DFT results

Task: estimate the r2SCAN meta-GGA result for AlCa₂Ni₇P₃ (I4̄m2, #119).
Answer: average volume per atom 14 Å^3/atom

Task: estimate the r2SCAN meta-GGA result for IKO₆Rh (P312, #149).
Answer: Bader partial charge averaged over K sites 0.91 e, Bader partial charge averaged over Rh sites 1.67 e, Bader partial charge averaged over I sites 3.47 e and Bader partial charge averaged over O sites -1.01 e